First-principles data

Calculations on a Zn atom (bonded to 4 O and 1 H; to 4 O without the defect; 1.93 Å from the defect) at an O vacancy holding one H (charge -1; as H on metal; the missing O was bonded to 2 In, 1 Ga and 1 Zn; nearest metals Ga at 1.8 Å, Zn at 1.9 Å, In at 2.3 Å, In at 3.5 Å and In at 3.6 Å) in amorphous InGaZnO₄ quenched at 270 K/ps with r2SCAN meta-GGA (remark: not checked against measurements; a learned potential made the glass; metals trap two of the electrons, and in HSE06 such forms are almost never as stable as charge +1; includes a lasting rearrangement of the glass; without the cell's charged background, about 0.2 eV higher per unit of positive charge; with the core hole its sign may differ) yield an initial-state ΔBE(Zn 1s) vs. the Zn mean in the defect-free film of 0.20 eV and an initial-state ΔBE(Zn 1s) vs. the same atom without the defect of 0.15 eV.